First-principles data

At the rev-vdW-DF2 level, KFrBrCl (P2/m) (remark: doubtful: it includes the strain energy of another functional's geometry) shows an E_mix (ref. FrKCl₂ and FrKBr₂, both R3̄m) of 8.817 meV per atom.

At the DFT-HSE06 level, Fr2K2BrCl3 (Pm) shows an E_mix (ref. FrKCl₂ and FrKBr₂, both R3̄m) of 3.292 meV per atom.